Within PET-OMat-S (machine-learned potential), Cd₃SSeTe (space group Cm) is found to have a compression modulus of 43 GPa.
CuAu-I-type Ga$_2$SbAs (1/1 superlattice) was studied in LDA (remark: doubtful: the k-mesh, or the interpolation on it, may be too coarse), where its compression modulus equals 65 GPa.
Within PET-OMat-S (machine-learned potential), Ga$_3$AlP$_2$Sb$_2$ (space group Cm) is found to have a compression modulus of 56 GPa.
Within PET-OMAD-S+D3(BJ) (machine-learned potential), W$_4$S$_4$Se$_3$Te (space group Pm) is found to have a compression modulus of 79 GPa.
SrGaSi (space group Pmma) (1 + 1 superlattice) was studied in PET-OMat-S (machine-learned potential), where its compression modulus equals 48 GPa.
FeCoSb$_2$PS (space group Pm) (1/1 superlattice) was studied in PET-OMat-S (machine-learned potential), where its compression modulus equals 110 GPa.
Within GFN1-xTB (tight binding), WMoSe2S2 (space group P3m1) (4 + 4 superlattice) (remark: doubtful: it relaxed to a cell whose proportions differ from the given one's by over 8%) is found to have a compression modulus of 55 GPa.
Within PBEsol, intermetallic LaAg$_2$ (space group P6/mmm) is found to have a compression modulus of 60 GPa.
Experiment gives WSi2 (I4/mmm) a bulk modulus of 222 GPa. Within SevenNet-0 (machine-learned potential), tetragonal tungsten disilicide (space group I4/mmm) is found to have a compression modulus of 217 GPa.
Within MACE-MPA-0 (machine-learned potential), Co$_2$Ni$_2$Si$_3$Ge (space group Pm) is found to have a compression modulus of 173 GPa.
Within SevenNet-l3i5+D3(BJ) (machine-learned potential), the scandium gallium indium oxide ScGaIn$_2$O$_6$ (space group P$\bar{6}$m2) (1/1 superlattice) is found to have a compression modulus of 158 GPa.
Within PBEsol, Al2SbAs (space group P-4m2) (2 + 2 superlattice) is found to have a compression modulus of 62 GPa.
Within PET-OMAD-S (machine-learned potential), WGeSi (space group I4mm) is found to have a compression modulus of 199 GPa.
Within PET-OMat-S (machine-learned potential), Fe4Co2AgAu (space group Pmmm) (1 + 1 superlattice) is found to have a compression modulus of 115 GPa.
Within PET-OMat-S (machine-learned potential), the zinc cadmium mercury sulfide ZnCdHg$_2$S$_4$ (space group P3m1) (1/1 superlattice) is found to have a compression modulus of 54 GPa.
Within PBE+D3(BJ), the strontium calcium hydride SrCaH$_4$ (space group P4/mmm) (1/1 superlattice) is found to have a compression modulus of 41 GPa.
Al$_4$SbAsBi$_2$ (space group P$\bar{4}$m2) (1/1 superlattice) was studied in PBEsol, where its compression modulus equals 52 GPa.
intermetallic CoPdNi$_2$ (space group P2/m) was studied in PET-OMat-S (machine-learned potential), where its compression modulus equals 175 GPa.
La$_2$Te$_2$BrCl (space group Pmc2$_1$) (1/1 superlattice) was studied in MACE-MPA-0 (machine-learned potential), where its compression modulus equals 56 GPa.
Within PET-MAD-S 1.6 (machine-learned potential), monoclinic TaZrGe₂Si₂ (space group C2, No. 5) (m/n superlattice, m = 1, n = 1) is found to have a compression modulus of 135 GPa.
Ta$_2$Nb$_4$C$_3$N$_3$ (space group Pm) (1/1 superlattice) was studied in MACE-MPA-0 (machine-learned potential), where its compression modulus equals 328 GPa.
Within MACE-MPA-0 (machine-learned potential), the barium strontium antimonide Ba$_3$SrSb$_2$ (space group Immm) is found to have a compression modulus of 23 GPa.
intermetallic Cu$_2$CoSn (space group Cmcm) was studied in SevenNet-0 (machine-learned potential), where its compression modulus equals 124 GPa.
In2AlGaAsSb3 (space group Pm) (2 + 2 superlattice) was studied in MACE-MPA-0+D3(BJ) (machine-learned potential), where its compression modulus equals 52 GPa.
Within MACE-MPA-0 (machine-learned potential), intermetallic FeCo$_2$Ni (space group P4/mmm) is found to have a compression modulus of 175 GPa.
BaAgBi (space group P63/mmc) was studied in PET-OMAD-S (machine-learned potential), where its compression modulus equals 36 GPa.
In the lab, AlSb (F-43m) shows a bulk modulus of 59 GPa (zincblende). Within LDA, aluminum antimonide (space group F$\bar{4}$3m) is found to have a compression modulus of 57 GPa.
HfScN2 (space group P4/mmm) (1 + 1 superlattice) was studied in SevenNet-l3i5 (machine-learned potential), where its compression modulus equals 238 GPa.
the titanium niobium tantalum silicide TiNbTa$_2$Si$_8$ (space group C222) (1/1 superlattice) was studied in PET-OMAD-S (machine-learned potential), where its compression modulus equals 163 GPa.
Ba$_2$Cd$_2$BiAsF$_2$ (space group P4mm) (1/1 superlattice) was studied in PET-MAD-S 1.6 (machine-learned potential), where its compression modulus equals 41 GPa.
Within PET-OMat-S (machine-learned potential), the cadmium magnesium zinc telluride Cd$_2$MgZnTe$_4$ (space group P222$_1$) (2/2 superlattice) is found to have a compression modulus of 36 GPa.
the cesium potassium tin phosphide CsKSn$_2$P$_2$ (space group P3m1) (1/1 superlattice) was studied in PET-OMAD-S (machine-learned potential), where its compression modulus equals 28 GPa.